1. V_Ga near the SiO2/Al0.25Ga0.75N interface on the polar faces of Al0.25Ga0.75N, 3.9 Å into the Al0.25Ga0.75N from interface 2 (N-face (000-1) Al0.25Ga0.75N against SiO2), site bonded to 4 N: r²SCAN (remark: one site in one model; the defect moves or rebonds away from this site; a broken-symmetry spin state; the same calculation in HSE06 missed its lab check) Hubbard U of the defect level, U_eff, with q = +1 as the middle charge state -0.71 eV